* amorphous InGaZnO4 (cooled at 3 K/ps), O atom (of a hydroxyl; neighbours Ga at 1.84 Å (which has 4 O), In at 2.12 Å (5 O); H at 1.004 Å; 1.0 Å from the defect) at interstitial H (charge +1; as a hydroxyl; nearest metals Ga at 2.4 Å, In at 2.6 Å, Zn at 2.7 Å, Zn at 2.7 Å and Ga at 2.9 Å): r²SCAN with a full core hole (remark: such values missed their lab check; a learned potential made the glass) O K-edge onset energy relative to that of the same atom in the defect-free cell 2.74 eV, O K-edge absorption centroid shift relative to the same atom without the defect 1.26 eV